DFT results

Q: What does HSE06 give for V<sub>Sc</sub><sup>0</sup> (next to 4 As and 2 Se) in Sc<sub>5</sub>As<sub>4</sub>Se [I4/m] (30-atom simulation cell, with respect to the elemental phases) (remark: doubtful: it includes the strain energy of another functional's geometry)?
A: The formation enthalpy is 3.56 eV.